Calculations on KRhTe2 (P-3m1) with PBEsol yield a lowest ω_opt(Γ) (< 0 if imaginary) of 89.04 1/cm, a mean phonon thermal conductivity κ_ph at a temperature of 300 K of 4.590 W/m-K, a κ_ph(300 K) perpendicular to the c axis of 6.005 W/m-K, a lattice thermal conductivity parallel to c (300 K) of 1.760 W/m-K and an isotopically pure lattice thermal conductivity κ_pure at room temperature, averaged over x, y and z of 4.664 W/m-K. Calculations on Ta2V2WMn (P4mm) with PBEsol yield a B_0 of 236 GPa. With r²SCAN, we obtain for SrCu2Si (P6_3/mmc) (on the lattice of CaCu2Si) a phonon-limited in-plane resistivity ρ_ab at room temperature of 9.301 μΩ·cm, a c-axis resistivity due to electron-phonon scattering at room temperature of 34.28 μΩ·cm, an electron-phonon interaction constant lambda of 0.271 and an electron MFP at room temperature of 13.47 nm. With HSE06, we obtain for Zr4SnC2As (P-6m2) a volume of 17.1 Å^3/atom. With r²SCAN, we obtain for ordered In0.75Ga0.25N (I-42m) (remark: without LO-TO splitting) a highest-frequency Γ mode without LO–TO splitting of 620 1/cm. Calculations on cubic boron arsenide (+2% biaxial strain in the (110) plane, other dimensions held) with HSE06 yield a lowest ω_opt(Γ) (< 0 if imaginary) of 683.1 1/cm. With AM05, we obtain for ordered Mg0.5Cd0.5S (P3m1) a ΔE_f of -0.97 eV atom⁻¹. With LDA (VWN), we obtain for V2Se (P4/nmm) (on the lattice of V2Te) an electronic DOS in a window of about ±0.2 eV centered on the Fermi energy of 0.886 states/eV per atom.